First-principles data

bare RuAl(110), Cl atom (in Cl4W; bonded to W, and to 2 Ru of the surface) of reacted WCl6 (split into Cl4W (on Al and Ru) and 2 × Cl (on Al and Ru)), coverage 1.00 per nm² by RPBE ΔSCF on r2SCAN+rVV10 geometries (remark: not checked against measurements; other products may be lower) => ΔBE(Cl 2p3/2) vs. Cl bonded to W in WCl6(g) (adsorbate-free surface work function Φ added) -2.36 eV
Bi adatom on suspended graphene with a double vacancy in which 4 of the edge carbons are substituted by N, as adsorbed, periodic sheet model with 70 atoms by r2SCAN+rVV10 => work function on the side with the atom 3.33 eV
porous organosilicate glass (SiCOH) with two methyl groups to three Si (modelled as Si27C18O45H54), reaction Si-O + H2O → Si-OH + H-O of one molecule with one Si-O bond, at one 1.63 Å bond picked as typical, with the attacked Si bonded to 3 O and 1 C, and the leaving O to 2 Si at an angle of 134° to the bond, with the molecule beside it, before it reacts by r2SCAN+rVV10 (remark: the glass is a bond-switching model) => distance between the attacked Si and the leaving O 1.63 Å, d(Si–O) between the attacked atom and the O from the molecule 4.25 Å, separation of the migrating hydrogen from the molecule-derived oxygen 0.97 Å, distance between the leaving-group oxygen and the transferring hydrogen 5.10 Å
isolated W adatom on a pseudomorphic Pd monolayer on Ru(0001) by transition-state theory on RPBE with r2SCAN+rVV10's prefactor (remark: not checked against measurements; functionals disagree on its spin; the added element's arrangement is assumed) => per-path rate constant for hopping in the lowest-barrier direction at 25 °C 3.9e+09 s⁻¹, per-path rate constant for hopping in the lowest-barrier direction at 100 °C 1.4e+10 s⁻¹, per-path rate constant for hopping in the lowest-barrier direction at 250 °C 5.6e+10 s⁻¹
amorphous Si3N4 with surface densities of 4.3 NH2 and 4.3 NH per nm², reaction NH2* + CF3COOH → O2CCF3* + NH3, 1.16 nm² periodic slab model by ωB97M-V//r2SCAN+rVV10 (remark: not checked against measurements; its edge-sharing tetrahedra may be unusually reactive; one patch of a glass that a learned potential made; the slab has a lower form) => reaction energy from the separated reactants to the adsorbed products -1.30 eV, overall reaction energy, separated reactants to separated products -0.81 eV, desorption energy E_des of the gas-phase product 0.49 eV
SiHCH3 adsorbed on Ni-terminated δ-Ni2Si(100) (axes b < a < c) by r2SCAN+rVV10//rev-vdW-DF2 (remark: the same calculation in rev-vdW-DF2 missed its lab check) => ΔE_form with CH4, SiH4 and H2 gases as the energy reference -1.29 eV
gas-phase dissociative electron attachment e⁻ + SiMe3Et → SiMe2Et⁻ + CH3 by ωB97M-V//ωB97X-D3(BJ) (remark: not checked against measurements) => thermochemical threshold E_th(0 K) 3.05 eV
oxygen transfer from adsorbed MoO2I to the Si-terminated (10-11) surface of hexagonal MoSi2 to form adsorbed MoOI by r2SCAN+rVV10//rev-vdW-DF2 (remark: this method puts whole depositions too far uphill) => reaction energy with each species adsorbed separately -0.05 eV
the reaction RuH(PF3)2* → Ru(PF3)2* + H* on Ru/Si-terminated CsCl-type RuSi(110) by r2SCAN+rVV10//rev-vdW-DF2 (remark: this method puts whole depositions too far uphill) => reaction energy with each species adsorbed separately 0.31 eV
otherwise H-covered Si(110), reaction SiH3Cl(g) → SiH3* + Cl* (dissociative adsorption) at two top atoms that surface each other across a trough (bare Si and bare Si), 1.25 nm² cell by rev-vdW-DF2//r2SCAN+rVV10 (remark: r2SCAN+rVV10 missed its lab check on barriers) => ΔE‡ (from the adsorbed state) 0.22 eV, E_TS relative to separated reactants -0.02 eV, E_a,rev 2.33 eV, energetic span δE, max(E_j − E_i) with state j after state i 0.22 eV
(10-10) surface of fluorinated wurtzite-type ZnO, 11.9 F atoms/nm², reaction ZnCl* + F* + SiCl4(g) → ZnCl2* + SiFCl3(g) at a top Zn atom (originally bonded to 4 F and 1 O), in-plane supercell area: 1.34 nm2 by RPBE//r2SCAN+rVV10 (remark: not checked against measurements; a state may be metastable; the surface is metastable, as it has a lower form) => ΔE of ligand uptake -0.76 eV
Mg on Hf's site in a stack of monoclinic HfO2(010) between TiN(001) electrodes with 3.7 more O per nm², distance to the outermost electrode plane 3.2 Å, interface 1, in HfO2 (monoclinic), coordination 6 O, sheet density 9.4×10¹³ cm⁻² by PBEsol (remark: one site in one model; only its sign was checked against measurements) => change in the barrier to electrons at the gate electrode (positive when the effective work function goes up) 0.18 eV
bare W(110), reaction HfCp(NMe2)3 → C11H22HfN3* + H* (by C-H scission; HfCp(NMe2)3 = (cyclopentadienyl)tris(dimethylamido)hafnium), 1.13 nm² cell by RPBE//r2SCAN+rVV10 (remark: r2SCAN+rVV10 missed its lab check on barriers; crowded by its periodic images) => E_TS relative to the separated reactants 0.70 eV
(0001) face of 4H-SiC with a single hydrogen atom on every outermost silicon, reaction Si-H* + HfCl4 → Si-HfCl3* + HCl, 0.98 nm² periodic slab model by r2SCAN+rVV10 (remark: this method missed its lab check on barriers; on the hexagonally stacked one of this polytype's two terraces) => barrier height measured from the adsorbed state 2.82 eV, E_TS relative to the separated reactants 2.51 eV
amorphous phase of In-Ga-Zn-O with 1:1:4 cation stoichiometry, O atom (neighbours Ga at 1.84 Å (which has 4 O), Zn at 1.94 Å (4 O), Zn at 2.00 Å (4 O), In at 2.41 Å (5 O)), sample 3, generated by quenching, no defect introduced, smeared by 1 eV, energy axis anchored to the peak position measured for ZnO by r2SCAN with half a core hole (remark: not checked against measurements; a learned potential made the glass) => maximum cross-section σ_max of the 1st of 2 O K-edge absorption peaks 1.21 Mb, X-ray absorption cross-section σ at the 2nd of 2 O K-edge peaks 0.52 Mb
dipolar dissociation (DD) channel e⁻ + In(O)H → O⁻ + [InH]⁺ + e⁻ (gas phase) by r2SCAN-D4//ωB97X-D3(BJ) (remark: not checked against measurements) => thermochemical threshold E_th(0 K) 9.98 eV
Sr(Hf) substitutional point defect at the 180° domain wall with (010) wall plane in FE orthorhombic Pca2_1 HfO2, unflipped tetragonal distortion, zero polar-layer shift across the wall, q = -2, defect at x = 0, y = 0, z = 0 of the nonpolar parent cell, areal density 1/(53 Å²) on the wall, wall migration with oxygen remaining in the same tetrahedral hole by PBEsol on r2SCAN+rVV10 geometries (remark: not checked against measurements) => energy barrier for moving the defect-free domain wall over the same wall area 0.234 eV
near-interface N dangling bond back-bonded to three Ga for Si3N4 on polar GaN faces, d = 1.0 Å into GaN, interface 2: N-polar GaN(000-1)/Si3N4 by HSE06 (remark: one site in one model; the defect moves or rebonds away from this site) => M_tot (spin) for charge state -1 0.00 μB, d(N–Si), shortest bond of the N atom, q = -1 1.862 Å, IAO-based partial atomic charge on N at total charge -1 -0.89 e
the gas-phase dissociation RhClBr → RhBr + Cl by CCSD(T)//ωB97X-D3(BJ) (remark: not checked against measurements) => bond dissociation energy (BDE) at 0 K 3.08 eV
an isolated pair of neutral Sn and Lu atoms, lowest electronic state found, head-on collision, by centre-of-mass energy by scalar-relativistic MP2 (remark: not checked against measurements) => distance of closest approach r_0 at E = 1 eV 2.152 Å, distance of closest approach r_0 at E = 3 eV 2.012 Å, distance of closest approach r_0 at E = 10 eV 1.778 Å, distance of closest approach r_0 at E = 30 eV 1.524 Å, distance of closest approach r_0 at E = 100 eV 1.232 Å
H2O2 + Cl → OOH + HCl reaction with all species adsorbed on Rh(111) by harmonic transition-state theory on r2SCAN+rVV10//rev-vdW-DF2 (remark: the same calculation in rev-vdW-DF2 missed its lab check on barriers; only an estimate, as no saddle converged; the slab's lower magnetic state isn't used) => log10 of the forward rate constant in site⁻¹ s⁻¹ at 200 °C and unit coverages 1.0, log10 of the forward rate constant in site⁻¹ s⁻¹ at 300 °C and unit coverages 3.3, log10 of the forward rate constant in site⁻¹ s⁻¹ at 400 °C and unit coverages 4.9
gas-phase reaction GeF4(NCMe) → GeF4 + MeCN, NCMe: acetonitrile by CCSD(T)//PBE0-D3(BJ) (remark: not checked against measurements) => enthalpy of bond dissociation at 298 K 24.2 kJ mol⁻¹
baddeleyite-type hafnia, Fe interstitial, charge +1, spin 3/2, about Ci symmetry, nucleus: Hf with 7 O at 2.03 to 2.26 Å, 4.68 Å from the atom with the most spin, mean of 2 alike by HSE06 => atomic spin population (Voronoi partitioning) 0.002 electrons, d contribution to the site's PAW-sphere spin magnetisation 0.001 electrons
aqueous conversion of [NbO(O2)(OH)(H2O)3] (distorted pentagonal bipyramidal, singlet, ligand bound by 2 O) to [Nb(O2)(OH)3(H2O)] (trigonal prismatic, singlet, ligand bound by 2 O), balanced by liquid water; ligand, in any protonation state: peroxide by LC-ωPBE-D3(BJ)/SMD//B3LYP-D4 with no outer waters (remark: not checked against measurements) => standard Gibbs energy change at 25 °C -9.5 kJ mol⁻¹
clean Mo(110) single-crystal surface, ordered monolayer of the alkyne C8H6 (R-C≡CH → RCC* + ½ H2, R = phenyl), areal density 3.58 nm⁻², 1-molecule supercell by BEEF-vdW on rev-vdW-DF2 geometries (remark: not checked against measurements) => monolayer formation energy per molecule from the uncoated substrate and the vapor (negative values favorable) -3.19 eV, work function of the bare surface 4.79 eV
α-gallium nitride, B–vacancy complex (B_Ga–v_Ga), charge -1, spin 1, about C1 symmetry, nucleus: Ga with 4 N at 1.92 to 1.99 Å, 3.62 Å from the atom with the most spin by PBEsol on HSE06 geometries (remark: the isotropic part lacks core polarization) => ⁶⁹Ga isotropic hyperfine coupling -41.9 MHz, Ga-69 dipolar hyperfine constant A_dip (A∥ = A_iso + 2A_dip) 0.52 MHz
Ga0.75Sc0.25N with 16.7% cation-site B doping in the layered-hexagonal (h-BN-type) phase, layers held planar, zero stress, one Ga28Sc12B8N48 special quasirandom structure (SQS) by HSE06 on r2SCAN+rVV10 geometries (remark: this method missed its lab check) => calculated E_g (counting any defect levels) 2.92 eV
transition state in the aqueous oxidation of the Ge-H bond of GeH(GeH3)2-H (a cluster model of germanium) by H2O2, 3 further explicit waters, etchant at 1 mol/L, one-step oxidation; at this point: Ge-O forms, H-O forms, Ge-H breaks, O-O breaks and 4 H transfers by B3LYP-D4/C-PCM => Ge(central)–H(leaving) bond length 1.670 Å, absolute value of the imaginary frequency 868 cm⁻¹, length of the partially formed Ge-O bond 2.954 Å, angle between the incoming and leaving groups at the reaction center 9 deg
elementary step CHNH* → CNH* + H* at the Al/Co-terminated (110) surface of CoAl by harmonic transition-state theory on rev-vdW-DF2 (remark: this method missed its lab check on barriers) => 200 °C forward rate constant, log10(k/s⁻¹) 4.0, 300 °C forward rate constant, log10(k/s⁻¹) 5.7, 400 °C forward rate constant, log10(k/s⁻¹) 6.8, log₁₀(k_−1/s⁻¹), reverse step, per site with θ = 1 for each reacting adsorbate, T = 300 °C 3.1
reaction SF4Br(g) + e⁻ → SF4(g) + Br⁻(g) by ωB97M-V//ωB97X-D3(BJ) (remark: not checked against measurements; a species has a lower, rearranged form; the neutral has a lower form) => thermochemical threshold E_th(0 K) -4.11 eV
SiO* on Ir(111) by optB88-vdW//rev-vdW-DF2 (remark: the same calculation in rev-vdW-DF2 missed its lab check on binding energies) => ΔG_ads (harmonic approximation, 200 °C, 10 Pa) -1.67 eV, ΔG_ads (harmonic approximation, 300 °C, 10 Pa) -1.43 eV, ΔG_ads (harmonic approximation, 400 °C, 10 Pa) -1.20 eV
vanadium (V) (space group Im-3m), shear displacement by [001] across the (110) plane by RPBE on r2SCAN geometries (remark: not checked against measurements) => unstable stacking-fault energy, relaxed only along the normal 1275 mJ/m²